r2SCAN meta-GGA run on RbIO3 (R3m) finished: Fröhlich coupling constant for electrons = 2.97, binding energy of the large electron polaron = 94.4 meV, hole Fröhlich coupling constant α = 4.26, Fröhlich polaron binding energy for holes = 139.3 meV, high-frequency relative permittivity used in polaron modelling = 3.32, ε_static (polaron model input) = 7.5
r2SCAN+rVV10 run on tetragonal lithium thallium indium chloride (LiTl₂InCl₆) (I4/m) finished: Fröhlich coupling constant for electrons = 4.74, binding energy of the large electron polaron = 116.6 meV, ε_static (polaron model input) = 18.4, mode-averaged longitudinal polar-optical phonon energy = 23 meV
r2SCAN meta-GGA run on monoclinic sodium pentafluorotellurate(IV) (NaTeF₅) (Cm) finished: Fröhlich coupling constant for electrons = 4.80, binding energy of the large electron polaron = 217.0 meV, large-polaron mass m_pol (electrons) = 3.197 m_e, hole Fröhlich coupling constant α = 12.43, high-frequency relative permittivity used in polaron modelling = 2.13, ε_static (polaron model input) = 4.9